Calculations on O substituting for N in CrMo3C2N2 (space group P-3m1) (1 in 8) with LAK (remark: doubtful) yield an electronic DOS in a window of about ±0.4 eV centered on the Fermi energy of 0.325 states/eV per atom. With PBE0, we obtain for AgCuO (space group Cmme, no. 67) a calculated largest spacing between adjacent energy levels near the Fermi level of 2.252 eV and a calculated gap between the highest occupied and lowest unoccupied levels of 2.252 eV. With PET-OMat-S (machine-learned potential), we obtain for the (110) surface of Hf3C2N (space group I4/mmm) (9.1 Å film) a surface energy per unit area of 1.50 J m⁻². Calculations on ZrTa2C3 (space group Immm, no. 71) with DFT-PBE yield a unit-cell parameter a of 3.208 angstrom, a cell length b of 4.548 angstrom, a c-axis lattice parameter of 9.642 angstrom, a density of 11.55 g cm⁻³, a mean nearest-neighbour distance of 2.249 angstrom and a shortest interatomic distance d_min of 2.239 angstrom. With DFT (r2SCAN), we obtain for the CaCl2(111) surface (space group Fm-3m, no. 225) (3.8 Å thick) a calculated band gap Eg of 5.69 eV. In the lab, bulk CaCl2 (Pnnm) shows a band gap of 10.5 eV (single crystal, XPS and quantum yield). With DFT-PBEsol, we obtain for a neutral cobalt monovacancy in CoAs2 (space group P-1, no. 2) (supercell size: 36 atoms) an average outward displacement of the defect's nearest neighbors of -0.042 angstrom and a maximum host-atom displacement of 0.166 angstrom. Calculations on the (110) surface of zinc-blende FeN (space group F-43m) (10.3 Å film) with DFT-PBEsol (remark: doubtful) yield a surface energy per unit area of 1.71 J m⁻². With PBE0@PBE, we obtain for selenium on the sulfur site (next to 3 Sn) in ZrSn3S8 (space group R-3m, no. 166) (1 out of 16) a calculated largest spacing between adjacent energy levels near the Fermi level of 2.193 eV and a calculated gap between the highest occupied and lowest unoccupied levels of 2.193 eV.